{"formula": "the reaction Ni(iPr-amd)2* → Ni(CH3CH(CH3)NC(CH3)NC(CH3)CH3)(iPr-amd)* + H* on Al/Ni-terminated NiAl(110) precovered with 1.8 CH3CH(CH2)CH3 per nm²", "case": "1.64 nm² cell, iPr-amd: N,N'-diisopropylacetamidinate", "xc": "r2SCAN+rVV10//rev-vdW-DF2", "remark": "the same calculation in rev-vdW-DF2 missed its lab check on clean surfaces' barriers", "activation barrier from the adsorbed reactant [eV]": 1.26}
{"formula": "CH₃CH₂CH₂CH₂(ads) → CH₃CH₂CH₂CH(ads) + H(ads) on CoSi₂(110) with mixed Co/Si termination", "xc": "rev-vdW-DF2", "remark": "this method missed its lab check; the barrier may be too low, as DFT didn't follow the whole path", "activation barrier from the adsorbed reactant [eV]": 0.62}
{"formula": "reaction Ir(MeCp)(cod)* → Ir(MeCp)* + cod* on Ir(111) precovered with 5.6 CO per nm²", "case": "1.61 nm² cell, cod: 1,5-cyclooctadiene", "xc": "r2SCAN+rVV10//rev-vdW-DF2", "remark": "the same calculation in rev-vdW-DF2 missed its lab check on clean surfaces' barriers; a lower path, on which other bonds change too, may exist; DFT didn't follow the whole path", "activation barrier from the adsorbed reactant [eV]": 1.99, "energy of the transition state relative to the gas-phase reactant [eV]": 0.56}
{"formula": "the reaction AlHCl* → AlCl* + H* on Al-terminated D023-ZrAl3(110)", "xc": "optB88-vdW//rev-vdW-DF2", "remark": "the same calculation in rev-vdW-DF2 missed its lab check", "activation barrier from the adsorbed reactant [eV]": 0.28}
{"formula": "HCHO(ads) → HCO(ads) + H(ads) on Ru(0001) at a C₂H₅ precoverage of 5.9 nm⁻²", "case": "in-plane cell area 1.02 nm²", "xc": "RPBE//rev-vdW-DF2", "remark": "the reactant is unbound in this method, so this means little", "activation barrier from the adsorbed reactant [eV]": 0.29}
{"formula": "surface reaction BH₃_ads → BH₂_ads + H_ads on Mo(110) with 6.2 × 10¹⁴ cm⁻² of preadsorbed I", "case": "in-plane cell area 1.12 nm²", "xc": "rev-vdW-DF2", "remark": "this method missed its lab check on clean surfaces' barriers", "activation barrier from the adsorbed reactant [eV]": 0.14, "reverse activation barrier from the separately adsorbed products [eV]": 0.50, "energy of the transition state less that on the clean surface, both relative to the gas [eV]": 0.71}
{"formula": "the reaction Cu(P(CH3)3)(acac)* → Cu(acac)* + P(CH3)3* on Al-terminated θ-CuAl2(001) precovered with 15.9 Al per nm²", "case": "1.83 nm² cell, acac: acetylacetonate", "xc": "r2SCAN+rVV10//rev-vdW-DF2", "remark": "the same calculation in rev-vdW-DF2 missed its lab check on clean surfaces' barriers; an adsorbed state may be short-lived", "activation barrier from the adsorbed reactant [eV]": 0.53}
{"formula": "reaction Rh(MeCp)(chd)* → Rh(cyclo[CH2CHCHCHCHCH])(MeCp)* + H* on Rh(211) precovered with 7.3 CO per nm²", "case": "1.78 nm² cell, chd: 1,3-cyclohexadiene", "xc": "rev-vdW-DF2", "remark": "this method missed its lab check on clean surfaces' barriers; the barrier may be too low, as DFT didn't follow the whole path", "activation barrier from the adsorbed reactant [eV]": 0.67, "energy of the transition state relative to the gas-phase reactant [eV]": -1.71}
{"formula": "the reaction CoCl2* → CoCl* + Cl* on Al/Co-terminated CoAl(110) precovered with 17.6 Co per nm²", "case": "0.91 nm² cell", "xc": "rev-vdW-DF2", "remark": "this method missed its lab check on clean surfaces' barriers; it may split as it lands; the barrier may be too high, as the path starts above the reactants' lowest state", "activation barrier from the adsorbed reactant [eV]": 0.33}
{"formula": "conversion of Ti(N(CH₃)₂)2Cl₂* to Ti(N(CH₃)₂)Cl₂* + N(CH₃)₂* on the Si/Ti-terminated (0001) facet of Ti₅Si₃", "xc": "RPBE//rev-vdW-DF2", "remark": "the program warned about an electronic state; the barrier may be far too high, as the path may not begin at the reactant's lowest pose; it probably has a faster way to split", "activation barrier from the adsorbed reactant [eV]": 0.63, "energy of the transition state relative to the gas-phase reactant [eV]": -0.56}
{"formula": "surface reaction SiHCl₃* → SiCl₃* + H* over IrSi(011), Si-terminated, axes b < a < c, with a preadsorbed Si density of 7.6 per nm²", "case": "in-plane cell area 1.57 nm²", "xc": "r2SCAN+rVV10//rev-vdW-DF2", "remark": "the same calculation in rev-vdW-DF2 missed its lab check on clean surfaces' barriers", "activation barrier from the adsorbed reactant [eV]": 0.23, "energy of the transition state relative to the gas-phase reactant [eV]": -0.25, "energy of the transition state less that on the clean surface, both relative to the gas [eV]": 0.28}
{"formula": "the reaction SiF3I* → SiF3* + I* on Si-terminated Mo5Si3(110)", "xc": "r2SCAN+rVV10//rev-vdW-DF2", "remark": "the same calculation in rev-vdW-DF2 missed its lab check", "activation barrier from the adsorbed reactant [eV]": 0.22, "energy of the transition state relative to the gas-phase reactant [eV]": -0.20}
{"formula": "SiH₄* dissociation into SiH₃* and H* on the Si-terminated (112) surface of tetragonal WSi₂ with 16.9 preadsorbed F atoms per nm²", "case": "in-plane cell area 1.24 nm²", "xc": "RPBE//rev-vdW-DF2", "remark": "the surface itself rearranges; the layer has a lower arrangement that the search missed; the layer rearranges into a higher form than its reference, and a lower one may exist; may include a further rebuilding of the surface; the reactant is unbound in this method, so this means little", "activation barrier from the adsorbed reactant [eV]": 2.36}
{"formula": "reaction NiCp(NO)* → Ni(NO)* + (Cp)* on Ni/Si-terminated NiSi(111) precovered with 2.6 H per nm²", "case": "in-plane cell area 1.16 nm²", "xc": "rev-vdW-DF2", "remark": "this method missed its lab check on clean surfaces' barriers; DFT didn't follow the whole path", "activation barrier from the adsorbed reactant [eV]": 0.99, "energy of the transition state relative to the gas-phase reactant [eV]": -1.29, "energy of the transition state less that on the clean surface, both relative to the gas [eV]": 0.33}
{"formula": "reaction Si3H8* → SiH3SiH2SiH2* + H* on Si-terminated MnP-type RhSi(011) (axes b < a < c) precovered with 4.4 CH2CHCH2 per nm²", "case": "in-plane cell area 1.58 nm²", "xc": "r2SCAN+rVV10//rev-vdW-DF2", "remark": "the same calculation in rev-vdW-DF2 missed its lab check on clean surfaces' barriers; the layer rearranges into a higher form than its reference, and a lower one may exist", "activation barrier from the adsorbed reactant [eV]": 1.56, "energy of the transition state relative to the gas-phase reactant [eV]": 1.08}
{"formula": "reaction vtms* → Si(CH3)3* + CH2CH* on Al/Cu-terminated η2-CuAl(001) (axes b < c < a)", "case": "vtms: vinyltrimethylsilane, SiC5H12", "xc": "r2SCAN+rVV10//rev-vdW-DF2", "remark": "the same calculation in rev-vdW-DF2 missed its lab check", "activation barrier from the adsorbed reactant [eV]": 1.77, "energy of the transition state relative to the gas-phase reactant [eV]": 0.10}